{"compound": "CH₂CHCCH on the (110) surface of molybdenum", "method": "r2SCAN+rVV10//rev-vdW-DF2", "remark": "the same calculation in rev-vdW-DF2 missed its lab check", "adsorption energy ΔE_ads (exothermic negative) [eV]": -5.35, "ΔE_f [CH₄(g)/H₂(g) reference] [eV]": 2.28}
{"compound": "HF on the (211) surface of iridium", "method": "r2SCAN+rVV10//rev-vdW-DF2", "remark": "the same calculation in rev-vdW-DF2 missed its lab check", "adsorption energy ΔE_ads (exothermic negative) [eV]": -0.39}